Simulation summary

- PtMn (P4/mmm): LAK (remark: doubtful: the run may have ended in a false, metastable or unconverged electronic or spin state) mean density of states in a window of roughly ±0.4 eV centred on EF 0.332 states/eV per atom, highest spin magnetic moment among all atomic sites 3.944 μB; vs experiment: ordered moment = 4.3 μB (for Mn, neutron diffraction)
- BiLi4Ag2Sb (P4/nmm): LDA mean density of states in a window of roughly ±0.4 eV centred on EF 0.170 states/eV per atom